ZnCdW2O8 [P2], -1.6% uniaxial strain along [100] by r²SCAN → strain energy 1.391 meV/atom, uniaxial stress σ (positive in tension) -2.218 GPa